Ga_Si near the a-SiO<sub>2</sub>/a-InGaZnO<sub>4</sub> interface, a-SiO<sub>2</sub> side, 0.3 Å from interface 2, site with 4 O nearest neighbors; HSE06 hybrid DFT (remark: one site in one model; involves a charge at which the stack's own anions bond to each other; this method missed its lab check); transition level above valence band of amorphous InGaZnO4 (+1/0) 0.52 eV; transition level below conduction band of amorphous InGaZnO4 (+1/0) 2.11 eV; transition level above valence band of amorphous SiO2 (+1/0) 1.66 eV; transition level below conduction band of amorphous SiO2 (+1/0) 5.82 eV